## gallium(III) nitride, beryllium-vacancy pair (Be_{Ga}–V_{N}), charge +1, spin 1/2, about C3v symmetry, nucleus: Ga with 3 N at 1.90 to 1.91 Å, with the most spin, mean of 3 alike
DD-PBE0 on HSE06 geometries results
remark: this charge is never the stable one
⁶⁹Ga quadrupole coupling constant: 76.5 MHz
Voronoi spin population of the atom: 0.189 electrons